Computed values

At the DFT-HSE06 level, a Ni substitutional on Al (Ni_Al) in Al7BN8 (Cm) (an ordered alloy, on the 4b site with 4 N neighbours at a mean 1.90 Å) (remark: less sure for a partly filled d or f shell; a charge may not be stable; the host's gap may be too narrow; this method missed its lab check) shows a transition level ε(3+/2+) measured from the VBM of 0.26 eV and a transition level ε(3+/2+) measured down from the CBM of 4.79 eV.
At the HISS level, Sn on Hf's site in HfSiO4 (I41/amd) (net spin 1 μB at charge -1 and 0 μB at charge -2) (remark: one charge is never the lowest (negative U); this method missed its lab check) shows a transition level ε(-/2-) measured from the VBM of 5.79 eV and a transition level ε(-/2-) measured down from the CBM of 2.42 eV.
At the r2SCAN with HSE06 band edges level, a Mg substitutional on In (Mg_In) in c-In2O3 (on the 24d site with 6 O neighbours at a mean 2.19 Å) (remark: the host's gap may be too narrow; the carriers probably lie mostly on the host's atoms; this method missed its lab check) shows a transition level ε(+/-) measured from the VBM of 1.14 eV and a transition level ε(+/-) measured down from the CBM of 1.47 eV.
At the PBEsol on r2SCAN geometries level, an extra Ag atom in methyl-doped organosilicate glass (SiCOH) at one CH3 to three Si (mean over cells' lowest sites) (remark: not checked against measurements; the glass is a bond-switching model) shows a transition level ε(+/0) measured from the VBM of 3.49 eV and a transition level ε(0/-) measured from the VBM of 4.11 eV.
At the DFT-HSE06 level, interstitial Ni (Ni_i) in cubic Dy2O3 (remark: a lower state may be missing; less sure for a partly filled d or f shell; a charge may not be stable; the host's gap may be too narrow; this method missed its lab check) shows a transition level ε(3+/2+) measured from the VBM of 0.15 eV and a transition level ε(3+/2+) measured down from the CBM of 5.31 eV.
According to HSE06 + a hydrogenic model with r2SCAN's band mass, Bi on Ba's site in tetragonal BaTiO3 (P4mm) (remark: the perfect host is probably unstable at 0 K; spin-orbit coupling matters here, and is left out; the host's gap is unsure) has a transition level ε(+/0) measured from the VBM of 3.35 eV and a transition level ε(+/0) measured down from the CBM of 0.00 eV.
At the r2SCAN with HSE06 band edges level, interstitial Ar (Ar_i) in HfZrO4 (hafnium zirconium oxide) (P-1) (an ordered alloy) (remark: the carriers may be the host's own; a lower state may be missing; the host's gap may be too narrow; the carriers probably lie mostly on the host's atoms) shows a transition level ε(2+/0) measured from the VBM of 1.58 eV and a transition level ε(2+/0) measured down from the CBM of 3.80 eV.
At the DD-r2SCAN level, B on C's site next to Mg on Si's site in 4H-SiC (P63mc) (on the quasi-cubic site of C and the quasi-cubic site of Si, net spin 2 μB at charge +1 and 1 μB at charge 0, in a metastable form at charge 0) (remark: one charge is never the lowest (negative U)) shows a transition level ε(+/0) measured from the VBM of 2.55 eV and a transition level ε(+/0) measured down from the CBM of 0.96 eV.
At the DFT-HSE06 level, a P substitutional on O (P_O) in wurtzite ZnO (net spin 0 μB at charge +5 and 1 μB at charge +4, in a metastable form at charge +5) (remark: it has rearranged away from the named sites; the same atoms are lower as another defect; one charge is never the lowest (negative U); an unsure charge correction) shows a transition level ε(5+/4+) measured from the VBM of 1.18 eV and a transition level ε(5+/4+) measured down from the CBM of 1.36 eV.
At the DFT-r2SCAN level, a pair made of substitutional Al and substitutional N (Al_Ge–N_Ge) in diamond-cubic Ge (in its lowest form at each charge) shows a transition level ε(0/2-) measured from the VBM of 0.29 eV, a pressure derivative of the (0/-2) level position above the valence-band maximum of 25 meV/GPa and a pressure coefficient of the (0/-2) transition level relative to the conduction band, as depth below the CBM of 21 meV/GPa.
At the DFT-HSE06 level, an Au substitutional on Y (Au_Y) in trigonal YOF (remark: spin-orbit coupling matters here, and is left out; less sure for a partly filled d or f shell; the host's gap may be too narrow) shows a transition level ε(2-/4-) measured from the VBM of 5.32 eV and a transition level ε(2-/4-) measured down from the CBM of 1.32 eV.
At the HISS level, a pair made of a C substitutional on O and interstitial K (C_O–K_i) in low quartz (SiO2) (net spin 2 μB at charge +1 and 1 μB at charge 0, in a metastable form at charge 0) (remark: this method missed its lab check) shows a transition level ε(+/0) measured from the VBM of 4.96 eV and a transition level ε(+/0) measured down from the CBM of 4.01 eV.